Computed values

Sr4In2N in I4_1/amd, tetragonal by r2SCAN => net moment 0.00 μB/atom